Compound  Symmetry  Case  Method  Result  measured
TaB(111) surface  Cmcm  -  r2SCAN  CH4 adsorption energy ΔE_ads in the molecular state from r2SCAN -0.29 eV  -
chalcopyrite MgGeP2  -  start: r²SCAN  GW (G0W0@r2SCAN)  theoretical band gap 2.31 eV  MgGeP2 (sphalerite, F-43m): band gap = 2.0 eV